First-principles data

Crystal  Space group  Theory  Result
tetragonal VFeAu  #107  r²SCAN  unscreened Drude plasma frequency ħω_p 4.02 eV; lowest unscreened intraband plasma energy over electric-field directions 2.74 eV; lowest plasmon energy 12.25 eV; solar energy absorption of an opaque layer 43 %; daylight transmittance of a 10 nm film 17 %; energy width ΔE of the hyperbolic window 0.00 eV
tetragonal Y2Pt3ZnAl4  #115  r²SCAN  unscreened Drude plasma frequency ħω_p 4.88 eV; lowest unscreened intraband plasma energy over electric-field directions 3.06 eV; lowest plasmon energy 15.06 eV; −ε′/ε″ (633 nm) 0.93; solar energy absorption of an opaque layer 34 %; daylight transmittance of a 10 nm film 38 %
Au12Zn3Al  P4/mmm  r²SCAN  unscreened Drude plasma frequency ħω_p 7.50 eV; lowest unscreened intraband plasma energy over electric-field directions 7.11 eV; −ε′/ε″ (633 nm) 1.2; solar energy absorption of an opaque layer 23 %; daylight transmittance of a 10 nm film 41 %; energy width ΔE of the hyperbolic window 0.00 eV
Li2Nb2OsIrGa2  P-4m2  r²SCAN  unscreened Drude plasma frequency ħω_p 3.68 eV; lowest unscreened intraband plasma energy over electric-field directions 3.61 eV; lowest plasmon energy 0.89 eV; width of the transparent region above the plasmon frequency 0.00 eV; solar energy absorption of an opaque layer 52 %; daylight transmittance of a 10 nm film 19 %